Computed values

We ran r2SCAN on C on Si's site next to interstitial Ni in diamond cubic Si (Fd-3m) (charge 0, Cs symmetry) (remark: further local modes may be missing) and found that its mean bond length d_C–Si from the defect C to its 4 nearest Si atoms (64-atom host supercell, 1×1×1 k-mesh) is 2.015 Å and its total magnetic moment (spin contribution) is 0 μ_B.
When gaseous Nb(NtBu)Cl (name: (tert-butylimido)chloroniobium) is calculated with ωB97M-V//ωB97X-D3(BJ), the energy change of the cation on relaxation from the neutral geometry is -0.20 eV.
When the aqueous-phase ligand exchange [Ag(H₂O)₅]⁺ + S₂O₃²⁻ → [Ag(S₂O₃)(H₂O)]⁻ + 4 H₂O (ligand, in any protonation state: thiosulfate) is calculated with DLPNO-CCSD(T)/CBS//B3LYP-D4 plus ωB97M-V/SMD solvation with no outer waters (remark: the same calculation in ωB97M-V/SMD missed its lab check; the method's mean absolute error on like measurements is 9.5 log units; a structure keeps a stray imaginary mode), the log10 of the association constant at 25 °C is 20.4.
We ran RPBE at r²SCAN's lattice on the complex formed by H at an interstitial site and H at an interstitial site in cubic diamond (carbon) (q = 0, C3v) and found that its defect bond length d_H-C (2nd shortest) is 1.027 Å and its defect bond length d_H-C (shortest) is 1.024 Å.